Calculated properties

Compound & Symmetry & System & experiment & Method & Remark & Result \\
\hline
pseudowollastonite-type strontium metasilicate & - & under biaxial strain of +3.6% in the (001) plane, other dimensions fixed & - & HSE06 & - & calculated band gap E_g 6.08 eV \\
HfNa2Rb2Te4 & #21 & lattice fixed to that of Cs2Na2HfTe4 & - & r2SCAN & - & mean high-frequency relative permittivity 3.643; zero-frequency electronic refractive index (directional average) 1.909 \\
Sc2HfZrN2O4 & C2 & - & - & PBEsol & - & total (electronic + ionic) dielectric constant 105.9 \\
NaKTeBr6 & #149 & - & - & LDA & - & m_e* 0.92 m0 \\
Ga2FeMn & #225 & lattice fixed to that of MnFeAl2 & - & PBEsol+DMFT & - & largest paramagnetic-state d-shell local moment at long times 2.541 Bohr magnetons; largest instantaneous d-shell moment m_inst 2.935 Bohr magnetons \\
Ra2ZrTiO6 & Fm-3m & - & - & PBEsol & doubtful: two programs disagree under PBEsol & total (electronic + ionic) dielectric constant 415.4 \\
Ba3P2O2S6 & P-3m1 & - & - & PBEsol & - & wavenumber of the lowest-lying optical phonon at the Brillouin zone centre (negative if imaginary) -37.62 cm-1; mean high-frequency relative permittivity 4.680; zero-frequency electronic refractive index (directional average) 2.163 \\
GaVTa & #74 & - & - & PBEsol & - & E_f -0.25 eV/atom \\
TaCaO3 & #161 & - & - & HSE06 & - & calculated band gap E_g 0.00 eV \\
Bi2SnZnK2 & #156 & - & - & PET-MAD-S 1.6 (machine-learned potential) & - & E_f -0.32 eV/atom \\
WP2 (tungsten diphosphide) & #36 & under biaxial strain of -1% in the (001) plane & - & PBEsol & - & wavenumber of the lowest-lying optical phonon at the Brillouin zone centre (negative if imaginary) 167.3 cm-1 \\
MgZn3 & #194 & lattice fixed to that of Zn3Al & - & rMS-RPBEl & - & calculated band gap E_g 0.00 eV \\
cuprite cuprous oxide & - & +4.5% shear, axes [110] and [001] & unstrained Cu2O (Pn-3m): band gap = 2.16 eV & r2SCAN+D3(BJ)-ATM & - & calculated band gap E_g 0.78 eV \\
CdZn2LaMg & #119 & lattice fixed to that of MgLaZn2In & - & HISS & - & calculated band gap E_g 0.00 eV \\
HgCdSeTe & #6 & uniaxial [001] strain of +1.6%, laterally clamped & - & sX-LDA & - & calculated band gap E_g 0.26 eV \\
AuHf5 & #65 & - & - & r2SCAN+SOC & - & E_f -0.13 eV/atom \\